Computed values

With DFT (r2SCAN), we obtain for tetragonal RhPdSb [P4/nmm] a states at the Fermi level of 0.16 per eV per atom.

Calculations on rhombohedral Au2GeBi [R3m] with DFT (r2SCAN) yield a states at the Fermi level of 0.46 per eV per atom.

With DFT (r2SCAN), we obtain for monoclinic La2Cu7Zn2Al [P2/m] a states at the Fermi level of 0.49 per eV per atom.

Calculations on hexagonal Y4Fe4Co12B3C [P-6m2] with DFT (r2SCAN) yield a states at the Fermi level of 0.81 per eV per atom.

With DFT (r2SCAN), we obtain for triclinic Ti4TaBi [P-1] a states at the Fermi level of 0.67 per eV per atom.

Calculations on Bi8S3 [R-3m] with r2SCAN+rVV10 yield a states at the Fermi level of 0.060 per eV per atom.

Calculations on monoclinic Ti2Ta2C3 [C2/m] with DFT (r2SCAN) yield a states at the Fermi level of 0.29 per eV per atom.

Calculations on MgGaAlGe [R3m] with DFT (r2SCAN) yield a states at the Fermi level of 0.19 per eV per atom.